Computed values

CdNaRbO2(001) slab [C2/c, monoclinic], film thickness 4.8 Å
functional: r2SCAN+D3(BJ)-ATM
E_surf: 0.53 J/m²

Pd2SrSb(100) slab [Pnma, orthorhombic], film thickness 3.9 Å
functional: HISS+SOC
remark: doubtful: it includes the strain energy of another functional's geometry
E_surf: 0.92 J/m²

CoY3Te(010) slab [P21/m, monoclinic], film thickness 5.8 Å
functional: PBEsol
E_surf: 1.10 J/m²

AlZnNi4(100) slab [C2/m, monoclinic], film thickness 11.5 Å
functional: r2SCAN
E_surf: 2.38 J/m²

Sc3CP(110) slab [Cmcm, orthorhombic], film thickness 6.6 Å
functional: r2SCAN+D3(BJ)
E_surf: 2.00 J/m²

Sc6Au5Ag [Cmmm], (010) surface, 7.2 Å film
functional: r2SCAN+SOC
remark: doubtful: it includes the strain energy of another functional's geometry
E_surf: 1.24 J/m²

CaYS2 [P4/mmm], (110) surface, 11.0 Å film
functional: HSE12s
remark: doubtful: it includes the strain energy of another functional's geometry
E_surf: 0.59 J/m²

Zn4RhIrSi2(11-20) slab [P-6m2, hexagonal], film thickness 4.0 Å
functional: r2SCAN+SOC
remark: doubtful: it includes the strain energy of another functional's geometry
E_surf: 1.61 J/m²

CdBeSe2(010) slab [Pmc21, orthorhombic], film thickness 13.9 Å
functional: HSE06
E_surf: 0.39 J/m²

Ga2Co2Ge(10-10) slab [P-3m1, trigonal], film thickness 13.7 Å
functional: HISS+SOC
remark: doubtful: it includes the strain energy of another functional's geometry
E_surf: 1.99 J/m²

KGeO6I(11-20) slab [P312, trigonal], film thickness 7.6 Å
functional: r2SCAN
E_surf: 1.00 J/m²

In2CuPd8(100) slab [C2/m, monoclinic], film thickness 13.3 Å
functional: HSE06
remark: doubtful: it includes the strain energy of another functional's geometry
E_surf: 1.39 J/m²

Co4WTa(10-10) slab [P63mc, hexagonal], film thickness 12.1 Å
functional: EAM (force field)
E_surf: 2.47 J/m²

AlIrBaO6(11-20) slab [P312, trigonal], film thickness 10.1 Å
functional: HSE06
remark: doubtful: it includes the strain energy of another functional's geometry
E_surf: 0.62 J/m²

L21 InAu2Dy(110) slab, film thickness 4.9 Å
functional: PBEsol+SOC
E_surf: 0.97 J/m²

Mg2Si3O8(110) slab [C2/m, monoclinic], film thickness 4.7 Å
functional: HISS
remark: doubtful: it includes the strain energy of another functional's geometry
E_surf: 1.06 J/m²

Pd5Ni [P4/mmm], (110) surface, 7.7 Å film
functional: HSE06
remark: doubtful: it includes the strain energy of another functional's geometry
E_surf: 1.41 J/m²

Ta2Pt4Ni3 [C2/m], (001) surface, 15.1 Å film
functional: PBEsol
E_surf: 2.71 J/m²

DyOF [R-3m], (0001) surface, 6.3 Å film
functional: PBEsol
E_surf: 1.14 J/m²

Pt8Mg(110) slab [I4/mmm, tetragonal], film thickness 5.9 Å
functional: HISS
remark: doubtful: it includes the strain energy of another functional's geometry
E_surf: 2.07 J/m²

HfBa2S2Se2(001) slab [I4/mmm, tetragonal], film thickness 16.2 Å
functional: PBEsol
E_surf: 0.30 J/m²

Cu2RhMg3(110) slab [P4/mmm, tetragonal], film thickness 11.1 Å
functional: r2SCAN+SOC
E_surf: 1.33 J/m²

PdIrNb2Si2(010) slab [Pmc21, orthorhombic], film thickness 7.3 Å
functional: LDA
remark: doubtful: it includes the strain energy of another functional's geometry
E_surf: 3.16 J/m²

InPd2(010) slab [Pnma, orthorhombic], film thickness 8.4 Å
functional: r2SCAN
E_surf: 1.34 J/m²